DFT results

Within HSE, AlZrHf (P6₃/mmc) is found to have a bulk modulus B of 113 GPa.
Within PET-MAD-S 1.6+D3(BJ) (machine-learned potential), Ba3Al2Ge4 (C2/m) is found to have a bulk modulus B of 47 GPa.